DFT results

| crystal | space group | system | functional | remark | result |
|---|---|---|---|---|---|
| RuSi | Pm-3m | Sc on Si's site | PBEsol on r²SCAN geometries | not checked against measurements | Sc impurity formation energy, referenced to bulk Sc and bulk Si -0.70 eV |
| cobalt disilicide | Fm-3m | gallium substituting for silicon | optB86b-vdW on r²SCAN geometries | not checked against measurements | Ga impurity formation energy, referenced to bulk Ga and bulk Si 0.68 eV |
| amorphous TiSi2O6 | - | one Cl2 molecule, at one cell's lowest site, centred 2.7 Å from the nearest atom of the undisturbed glass, closest contact Cl to Ti 2.76 Å | r²SCAN on r²SCAN+rVV10 geometries | not checked against measurements; a learned potential made the glass; bonds of the glass change; for the intact gas, which may also react with the glass; counted from a lower form of the glass | incorporation energy E_inc (free-gas reference, negative means bound) 0.49 eV |
| niobium disilicide | P6222 | gallium substituting for silicon, rich limits set by the pure elements or spontaneous vacancies, ignoring other compounds | optB86b-vdW on r²SCAN geometries | not checked against measurements | solution energy of Ga under Nb-rich conditions, relative to bulk Ga -0.40 eV; solution energy of Ga under Si-rich conditions, relative to bulk Ga 0.40 eV |
| an extra V atom in amorphous Ta39Al14N47 | - | relaxed from the largest voids, mean over sites | r²SCAN | not checked against measurements; a learned potential made the glass | E_sol (ref. bulk V) 0.89 eV |
| tungsten disilicide | I4/mmm | scandium substituting for silicon, rich limits set by the pure elements or spontaneous vacancies, ignoring other compounds | r²SCAN | not checked against measurements; may not be converged with the cell's size | solution energy of Sc under W-rich conditions, relative to bulk Sc 0.76 eV; solution energy of Sc under Si-rich conditions, relative to bulk Sc 1.23 eV |
| niobium trialuminide | I4/mmm | sodium substituting for aluminum, the lowest of the inequivalent sites | RPBE on r²SCAN geometries | not checked against measurements | Na impurity formation energy, referenced to bulk Na and bulk Al 2.55 eV |
| a-Si:H with 10 at.% H (H12Si108 model) | - | one Kr atom, at one cell's lowest site, centred 2.16 Å from the nearest atom of the undisturbed glass, closest contact Kr to H 2.54 Å | PBE0-D3(BJ) on r²SCAN+rVV10 geometries | not checked against measurements; a learned potential made the glass | incorporation energy E_inc (free-gas reference, negative means bound) 0.20 eV |
| an extra Rh atom in amorphous silicon oxycarbide with 9% C and no H | - | charge 0, mean over cells' lowest sites | PBEsol on r²SCAN geometries | not checked against measurements; the glass is a bond-switching model | E_sol (ref. bulk Rh) 2.92 eV; insertion energy relative to an isolated Rh atom -3.75 eV |
| ruthenium interstitial in amorphous TiSi2O6 | - | charge 0, mean over cells' lowest sites | r²SCAN | not checked against measurements; a learned potential made the glass | E_sol (ref. bulk Ru) 3.33 eV; insertion energy relative to an isolated Ru atom -2.95 eV |
| tantalum disilicide | P6222 | iron substituting for tantalum, rich limits set by the pure elements or spontaneous vacancies, ignoring other compounds | r²SCAN | not checked against measurements | solution energy of Fe under Ta-rich conditions, relative to bulk Fe 2.20 eV; solution energy of Fe under Si-rich conditions, relative to bulk Fe 0.82 eV |
| an extra Mo atom in amorphous MgSiO3 | - | charge +4, Fermi level at mid-gap, mean over cells' lowest sites | r²SCAN | not checked against measurements; a learned potential made the glass | E_sol (ref. bulk Mo) 4.74 eV; insertion energy relative to an isolated Mo atom -0.87 eV |
| extra Tl atom in porous organosilicate glass (SiCOH) with two methyl groups to three Si | - | charge +2, Fermi level at mid-gap, mean over cells' lowest sites | PBEsol on r²SCAN geometries | not checked against measurements; the glass is a bond-switching model | E_sol (ref. bulk Tl) 4.80 eV; insertion energy relative to an isolated Tl atom 2.41 eV |
| an extra Fe atom in hydrogenated amorphous silicon nitride (SiN:H) with 20% H | - | charge +2, Fermi level at mid-gap, mean over cells' lowest sites | DD-PBE0 on r²SCAN geometries | not checked against measurements; the glass is a bond-switching model; the guest binds to a flaw of the glass in some cells | insertion energy relative to an isolated Fe atom -1.59 eV |
| molybdenum monocarbide | P-6m2 | interstitial gold atom | optB86b-vdW on r²SCAN geometries | not checked against measurements; it pushes an atom of C off its site | dissolution energy of Au, referenced to bulk Au 11.17 eV |
| molybdenum disilicide | I4/mmm | cadmium substituting for silicon, rich limits set by the pure elements or spontaneous vacancies, ignoring other compounds | r²SCAN | not checked against measurements; may not be converged with the cell's size | solution energy of Cd under Mo-rich conditions, relative to bulk Cd 2.01 eV; solution energy of Cd under Si-rich conditions, relative to bulk Cd 2.71 eV |
| Nb4N3 | I4/mmm | hafnium substituting for niobium, the lowest of the inequivalent sites, rich limits set by the pure elements or spontaneous vacancies, ignoring other compounds | RPBE on r²SCAN geometries | not checked against measurements | solution energy of Hf under Nb-rich conditions, relative to bulk Hf -1.07 eV; solution energy of Hf under N-rich conditions, relative to bulk Hf -2.44 eV |
| amorphous MgAl2O4 | - | one H2O molecule, at one cell's lowest site, centred 1.96 Å from the nearest atom of the undisturbed glass, closest contact H to O 1.49 Å | r²SCAN on r²SCAN+rVV10 geometries | not checked against measurements; a learned potential made the glass; for the intact gas, which may also react with the glass | incorporation energy E_inc (free-gas reference, negative means bound) -0.26 eV |
| Ni3Si | Pm-3m | Al on Si's site | RPBE on r²SCAN geometries | not checked against measurements | Al impurity formation energy, referenced to bulk Al and bulk Si 0.00 eV |
| rhenium interstitial in amorphous Ru72B28 | - | relaxed from the largest voids, mean over sites | r²SCAN | not checked against measurements; a learned potential made the glass | E_sol (ref. bulk Re) 0.89 eV; solution energy at the saddle point of the lowest-barrier hop, relative to bulk Re 2.70 eV |
| Ti2AlC | P63/mmc | gold substituting for aluminum | optB86b-vdW on r²SCAN geometries | not checked against measurements | Au impurity formation energy, referenced to bulk Au and bulk Al 0.30 eV |
| AuAl2 | Fm-3m | Hf on Au's site | RPBE on r²SCAN geometries | not checked against measurements | Hf impurity formation energy, referenced to bulk Hf and bulk Au 3.52 eV |
| cobalt interstitial in amorphous AlN | - | charge -1, Fermi level at mid-gap, mean over cells' lowest sites | r²SCAN+rVV10 on r²SCAN geometries | not checked against measurements; a learned potential made the glass | E_sol (ref. bulk Co) 2.51 eV; insertion energy relative to an isolated Co atom -2.39 eV |
| ZrSi2 | Cmcm | Cl trapped at a vacancy of Zr, Cl next to 3 Zr and 7 Si, host Si displaced off the lattice sites, including the vacancy's formation, Cl taken from Cl2 gas, removed Zr referred to the pure element | r²SCAN+rVV10 on rescaled r²SCAN geometries | not checked against measurements | energy of solution ΔE_sol (ZPE not included) 5.14 eV; energy of solution corrected for zero-point vibrations using r2SCAN frequencies 5.16 eV |
| TaB2 | P6/mmm | interstitial F, most stable site, F next to 1 B, F taken from HF with release of H2 | RPBE on rescaled r²SCAN geometries | not checked against measurements; the real crystal is probably full of vacancies, unlike this ideal one | energy of solution ΔE_sol (ZPE not included) 6.39 eV; energy of solution corrected for zero-point vibrations using r2SCAN frequencies 6.36 eV |
| cobalt interstitial in amorphous MgAl2O4 | - | charge +3, Fermi level at mid-gap, mean over cells' lowest sites | r²SCAN+rVV10 on r²SCAN geometries | not checked against measurements; a learned potential made the glass | E_sol (ref. bulk Co) 3.96 eV; insertion energy relative to an isolated Co atom -0.94 eV |
| an extra Zn atom in amorphous WSi2 | - | relaxed from the largest voids, mean over sites | RPBE on r²SCAN geometries | not checked against measurements; a learned potential made the glass; the glass settled further at some sites | E_sol (ref. bulk Zn) 0.28 eV |
| Mo3Si | Pm-3n | V on Mo's site | optB86b-vdW on r²SCAN geometries | not checked against measurements | V impurity formation energy, referenced to bulk V and bulk Mo -0.53 eV |
| molybdenum phosphide | P-6m2 | zinc substituting for molybdenum, rich limits set by the pure elements or spontaneous vacancies, ignoring other compounds | optB86b-vdW on r²SCAN geometries | not checked against measurements | solution energy of Zn under Mo-rich conditions, relative to bulk Zn 2.80 eV; solution energy of Zn under P-rich conditions, relative to bulk Zn 1.43 eV |
| ScAl | Pm-3m | Zr on Sc's site | PBEsol on r²SCAN geometries | not checked against measurements | Zr impurity formation energy, referenced to bulk Zr and bulk Sc 0.25 eV |
| rhodium interstitial in amorphous TiSi2O6 | - | charge +2, Fermi level at mid-gap, mean over cells' lowest sites | PBEsol on r²SCAN geometries | not checked against measurements; a learned potential made the glass | E_sol (ref. bulk Rh) 2.91 eV; insertion energy relative to an isolated Rh atom -3.76 eV |
| titanium disilicide | Fddd | one I atom captured by the Si monovacancy, I next to 5 Ti and 9 Si, including the vacancy's formation, I taken from I2 gas, removed Si referred to the pure element | r²SCAN+rVV10 on rescaled r²SCAN geometries | not checked against measurements | energy of solution ΔE_sol (ZPE not included) 2.40 eV; energy of solution corrected for zero-point vibrations using r2SCAN frequencies 2.43 eV |